Computed values

crystal  system  method  remark  Et − Ev (+6/+5), a-La2O3 [eV]
V_O–S complex near the a-La2O3/a-SiO2 interface  depth in a-La2O3 = 1.8 Å, relative to interface 1  TASK  one site in one model; a metastable level in HSE06; the passivant doesn't stay bonded at the defect; the defect moves or rebonds away from this site; includes a wider rearrangement of the stack; an unsure charge correction; its depth differs with its charge; the same calculation in HSE06 missed its lab check  3.05